Calculated properties

According to r2SCAN, an O atom (bonded to 1 In and 2 Ga; 3.09 Å from the defect) at interstitial H (charge -1; as a hydroxyl; nearest metals Ga at 2.6 Å, Ga at 2.7 Å, Ga at 2.8 Å, Ga at 2.9 Å and Ga at 3.0 Å) in indium gallium oxide (amorphous, 1 In per 5 Ga) (remark: such values missed their lab check; a learned potential made the glass; metals trap two of the electrons, and in HSE06 such forms are almost never as stable as charge +1; includes a lasting rearrangement of the glass) has a ¹⁷O QCC (C_Q) of 5.61 MHz and an electric field gradient asymmetry parameter of 0.38.
At the LAK on r2SCAN geometries level, an O atom (bonded to 1 Ga and 2 Zn; 3.72 Å from the defect) at an O vacancy (charge 0; the missing O was bonded to 1 In and 3 Zn; nearest metals In at 1.8 Å, Zn at 1.9 Å, Zn at 2.1 Å, Zn at 2.7 Å and Zn at 3.7 Å) in amorphous 5:1:6 indium-gallium-zinc oxide (remark: such values missed their lab check; a learned potential made the glass) shows a ¹⁷O QCC (C_Q) of 3.57 MHz.
According to r2SCAN, an O atom (bonded to 1 In and 3 Zn; 2.93 Å from the defect) at an O vacancy holding one H (charge +1; as H on metal; the missing O was bonded to 1 In and 3 Zn; nearest metals Zn at 2.0 Å, In at 2.2 Å, Zn at 2.3 Å, In at 3.0 Å and Zn at 3.1 Å) in indium zinc oxide (amorphous, 1 In per 1 Zn) (remark: such values missed their lab check; a learned potential made the glass; includes a lasting rearrangement of the glass) has a ¹⁷O QCC (C_Q) of -1.44 MHz and an electric field gradient asymmetry parameter of 0.72.
At the r2SCAN level, an O atom (bonded to 1 In, 1 Ga and 2 Zn; 2.85 Å from the defect) at interstitial H (charge +1; as a hydroxyl; nearest metals Ga at 2.4 Å, Zn at 2.6 Å, Ga at 2.7 Å, Ga at 3.3 Å and In at 3.4 Å) in amorphous 1:2:1 indium-gallium-zinc oxide (remark: such values missed their lab check; a learned potential made the glass) shows a ¹⁷O QCC (C_Q) of 2.99 MHz and an electric field gradient asymmetry parameter of 0.63.
At the LAK on r2SCAN geometries level, an O atom (bonded to 2 In, 1 Ga and 1 Zn; 3.24 Å from the defect) at interstitial H (charge -1; as a hydroxyl; nearest metals In at 2.5 Å, In at 2.6 Å, In at 2.7 Å, In at 2.7 Å and In at 3.0 Å) in amorphous 10:1:1 indium-gallium-zinc oxide (remark: such values missed their lab check; a learned potential made the glass; it may ionize in a larger cell; metals trap two of the electrons, and in HSE06 such forms are almost never as stable as charge +1; includes a lasting rearrangement of the glass) shows a ¹⁷O QCC (C_Q) of -0.84 MHz.
At the HSE06 on r2SCAN geometries level, an O atom (bonded to 1 In, 1 Ga and 1 Zn; to 2 In, 1 Ga and 1 Zn without the defect; 2.61 Å from the defect) at an O vacancy (charge +2; the missing O was bonded to 4 In; nearest metals In at 2.2 Å, In at 2.4 Å, In at 2.5 Å, In at 2.7 Å and In at 3.6 Å) in amorphous 4:1:1 indium-gallium-zinc oxide (remark: such values missed their lab check; a learned potential made the glass) shows a ¹⁷O QCC (C_Q) of 3.05 MHz.
At the LAK on r2SCAN geometries level, an O atom (bonded to 2 Ga and 1 Zn; 3.41 Å from the defect) at an O vacancy holding one H (charge +1; as H on metal; the missing O was bonded to 3 Ga; nearest metals Ga at 1.9 Å, Ga at 2.4 Å, Ga at 2.8 Å, Zn at 2.9 Å and Zn at 3.4 Å) in amorphous Ga-Zn oxide (Ga:Zn = 1:1) (remark: such values missed their lab check; a learned potential made the glass) shows a ¹⁷O QCC (C_Q) of 4.36 MHz.
At the r2SCAN level, an O atom (bonded to 3 Ga; 2.91 Å from the defect) (the lower in coupling of 2 such) at interstitial H (charge -1; as H on metal; nearest metals Ga at 1.5 Å, Ga at 2.5 Å, Ga at 2.8 Å, Ga at 3.2 Å and Ga at 3.4 Å) in Ga₂O₃ in the amorphous phase (remark: such values missed their lab check; a learned potential made the glass; usually not the lowest form at this charge) shows a ¹⁷O QCC (C_Q) of 5.24 MHz and an electric field gradient asymmetry parameter of 0.32.